DFT results

| Crystal | Space group | Case | Functional | Remark | Result |
|---|---|---|---|---|---|
| AsSe2 | - | free-standing 2D crystal | r2SCAN+D3(BJ)-ATM | - | ionization potential 5.19 eV |
| Sc3Ru2In3 | P31m | neutral Sc-on-In antisite, 24-atom cell | DFT (r2SCAN) | - | mean outward shift of the defect site's first shell of neighbours 0.006 Å; largest shift of a host atom 0.294 Å |
| tetragonal Rh2CoFeTi8 | I4/mmm, no. 139 | - | SevenNet-0 (machine-learned potential) | - | volume 15.0 Å³/atom |
| tetragonal BiSr5As2 | I4/mcm, no. 140 | V(Sr)⁰ center (3-fold site), 32-atom cell, from the pure elements | DFT (r2SCAN) | - | formation energy 1.72 eV |
| tetragonal RhRu4Sc5 | P4/mmm, no. 123 | (110) face, 4.5 Å film | hybrid DFT (HSE06) | - | density of states within about 0.2 eV of the Fermi level 0.511 states/eV per atom |
| Co4AsP3S4 | Cm | - | hybrid DFT (HSE06) | - | calculated band gap 1.03 eV |
| trigonal Zn3HgSTe3 | P3m1, no. 156 | (11-20) face, 4.2 Å film | HSE12s | - | calculated smallest direct gap 3.189 eV |
| SrH4N2 | I41/amd | (110) surface, 5.8 Å film | hybrid DFT (HSE06) | - | ionization potential 4.96 eV |
| monoclinic SnSrS2 | Cm, no. 8 | (010) face, 11.7 Å film | optB86b-vdW | doubtful: it includes the strain energy of another functional's geometry | surface energy 0.41 J/m2 |
| orthorhombic AlAu2Ca | Pnma, no. 62 | - | DFT (LDA) | doubtful: it includes the strain energy of another functional's geometry | formation energy -0.74 eV/atom |
| W3MoCr2 | P4/mmm | (101) surface, 8.7 Å film | r2SCAN+rVV10 | - | work function 4.28 eV |
| trigonal CrKS2 | P-3m1, no. 164 | (10-10) face, 6.2 Å film | hybrid DFT (HSE06) | - | electron affinity 3.62 eV |